First-principles data

1. bond scission in SiHCl3* yielding SiCl3* + H* on Si-terminated TaSi2(10-12) after adsorption of an additional 7.9 Si atoms nm⁻², 1.53 nm² cell: RPBE//rev-vdW-DF2 (remark: not checked against measurements) reaction energy with each species adsorbed separately -0.09 eV
2. F⁻-induced Ti–N scission under aqueous conditions in the TiF3-NHTi(OH)3 cluster model of an oxidized titanium nitride surface, 3 further explicit waters, etchant at 1 mol/L, a path on which the metal first binds the new group: r2SCAN-D4/SMD//B3LYP-D4 (remark: this method missed its lab check; the change with temperature is unreliable; the metal has fewer neighbors than in many solids, so may react far more easily than its film; the metal may hold too few waters; ωB97M-V's barriers on metals are below measured ones; forms with a further bridge, which can be much lower, were left out) log10 k (Eyring, per bond, k in s⁻¹, 80 °C, 1 M etchant) 9.2